Within PBEsol on HSE06 geometries, Zr incorporated on the La sublattice in hexagonal La$_{2}$O$_{3}$ (P$\bar{3}$m1) (charge 0, spin 1/2, about Cs symmetry, nucleus: La with 7 O at 2.37 to 2.95 Å, 3.57 Å from the atom with the most spin, mean of 2 alike) (remark: this charge is never the stable one) is found to have an atomic spin population (Voronoi partitioning) of 0.070 electrons.